Calculated properties

r²SCAN run on (1 0 2)-oriented As1 In1 Se1 Zn1 surface (#24) finished: surface energy = 0.51 J/m²
GGA-PBEsol run on (10-11)-oriented B3 Pd7 surface (#186) finished: surface energy = 1.85 J/m²
r²SCAN run on Ti2NbAl (Cmcm), (110) surface finished: surface energy = 2.09 J/m²
r2SCAN+rVV10 run on (10-12)-oriented Al2 B6 Sc1 surface (#191) finished: surface energy = 2.23 J/m²